Computed values

beta-Si3N4, vacancy–O defect pair (v(N)–O(N)), charge -1, spin 1/2, on the N site with 3 Si at a mean 1.73 Å and the N site with 3 Si at a mean 1.74 Å, about Cs symmetry, nucleus: N with 3 Si at 1.68 to 1.73 Å, 3.23 Å from the atom with the most spin, mean of 2 alike by PBEsol on HSE06 geometries → isotropic ¹⁴N hyperfine coupling a 1.93 MHz, axial ¹⁴N hyperfine coupling b (A∥ = a + 2b) 0.24 MHz, quadrupole coupling eQVzz/h of ¹⁴N -1.68 MHz, net spin on the atom (in its Voronoi cell) 0.005 electrons
Si2N2O (space group Cmc21), F on O's site next to a vacancy of Si, charge -2, spin 1/2, about C1 symmetry, nucleus: N with 2 Si at 1.62 to 1.63 Å, 3.0 Å from the atom with the most spin by HSE06 hybrid DFT → isotropic ¹⁴N hyperfine coupling a 18.0 MHz, axial ¹⁴N hyperfine coupling b (A∥ = a + 2b) 3.17 MHz, quadrupole coupling eQVzz/h of ¹⁴N -1.16 MHz, field-gradient asymmetry η 0.84, net spin on the atom (in its Voronoi cell) 0.064 electrons, net s spin on the atom (in its PAW sphere) 0.007 electrons
rutile SnO2 (space group P42/mnm), N on O's site, charge +1, spin 1, about Cs symmetry, nucleus: N with 3 Sn at 2.14 to 2.43 Å, part of the defect and with the most spin by PBEsol on HSE06 geometries (remark: this charge is never the stable one) → isotropic ¹⁴N hyperfine coupling a 16.0 MHz, axial ¹⁴N hyperfine coupling b (A∥ = a + 2b) -16.9 MHz, quadrupole coupling eQVzz/h of ¹⁴N -3.94 MHz, net spin on the atom (in its Voronoi cell) 1.456 electrons
alpha-quartz SiO2, N–Mg defect pair (N(O)–Mg(Si)), charge 0, spin 1/2, about C1 symmetry, nucleus: N with 1 O at 1.34 Å, 1 Si at 1.79 Å and 1 Mg at 2.10 Å, part of the defect and with the most spin by r2SCAN on HSE06 geometries (remark: in a test radical the isotropic part was over 25% off the all-electron value) → isotropic ¹⁴N hyperfine coupling a 55.2 MHz, axial ¹⁴N hyperfine coupling b (A∥ = a + 2b) 38.5 MHz
BN (space group F-43m), interstitial H, charge 0, spin 1/2, about C3v symmetry, nucleus: N with 4 B at 1.51 to 1.57 Å, 1.51 Å from the atom with the most spin, mean of 3 alike by HSE06 hybrid DFT → isotropic ¹⁴N hyperfine coupling a -4.84 MHz, axial ¹⁴N hyperfine coupling b (A∥ = a + 2b) 1.46 MHz, quadrupole coupling eQVzz/h of ¹⁴N 0.77 MHz, field-gradient asymmetry η 0.64, net spin on the atom (in its Voronoi cell) 0.013 electrons, net s spin on the atom (in its PAW sphere) -0.002 electrons
c-Si, Zn–N defect pair (Zn(Si)–N(Si)), charge 0, spin 1/2, about Cs symmetry, nucleus: N with 3 Si at 1.90 Å, part of the defect, 4.1 Å from the atom with the most spin by PBEsol on HSE06 geometries → isotropic ¹⁴N hyperfine coupling a -0.07 MHz, axial ¹⁴N hyperfine coupling b (A∥ = a + 2b) 0.45 MHz, quadrupole coupling eQVzz/h of ¹⁴N -1.93 MHz, net spin on the atom (in its Voronoi cell) 0.007 electrons
α-GaN, Cu-for-Ga substitution (Cu(Ga)), charge -1, spin 1/2, about Cs symmetry, nucleus: N with 3 Ga at 1.90 to 1.92 Å and 1 Cu at 2.04 Å, 2.04 Å from the atom with the most spin, mean of 2 alike by PBEsol on HSE06 geometries (remark: not a gapped ground state in this method) → isotropic ¹⁴N hyperfine coupling a 3.94 MHz, axial ¹⁴N hyperfine coupling b (A∥ = a + 2b) 2.71 MHz, quadrupole coupling eQVzz/h of ¹⁴N -0.96 MHz, net spin on the atom (in its Voronoi cell) 0.062 electrons
wurtzite AlN, Cl-for-N substitution (Cl(N)), charge -1, spin 1/2, about Cs symmetry, nucleus: N with 4 Al at 1.88 to 1.99 Å, 1.99 Å from the atom with the most spin, mean of 2 alike by PBEsol on HSE06 geometries → isotropic ¹⁴N hyperfine coupling a 11.5 MHz, axial ¹⁴N hyperfine coupling b (A∥ = a + 2b) 0.90 MHz, quadrupole coupling eQVzz/h of ¹⁴N -0.34 MHz, net spin on the atom (in its Voronoi cell) 0.026 electrons
β-Ga2O3, vacancy–N defect pair (v(O)–N(O)), charge +2, spin 1/2, on the O site with 4 Ga at a mean 2.01 Å and the O site with 3 Ga at a mean 1.87 Å, about C1 symmetry, nucleus: N with 3 Ga at 1.89 to 1.93 Å, part of the defect and with the most spin by HSE06 hybrid DFT → isotropic ¹⁴N hyperfine coupling a 37.3 MHz, axial ¹⁴N hyperfine coupling b (A∥ = a + 2b) 41.2 MHz, quadrupole coupling eQVzz/h of ¹⁴N 4.01 MHz, field-gradient asymmetry η 0.20, net spin on the atom (in its Voronoi cell) 0.879 electrons, net s spin on the atom (in its PAW sphere) 0.024 electrons
bixbyite In2O3, N–N defect pair (N(O)–N(O)), charge +3, spin 1/2, about C1 symmetry, nucleus: N with 1 N at 1.18 Å and 2 In at 2.40 to 2.45 Å, part of the defect and with the most spin by PBEsol on HSE06 geometries → isotropic ¹⁴N hyperfine coupling a 3.04 MHz, axial ¹⁴N hyperfine coupling b (A∥ = a + 2b) 21.0 MHz, quadrupole coupling eQVzz/h of ¹⁴N 4.57 MHz, net spin on the atom (in its Voronoi cell) 0.395 electrons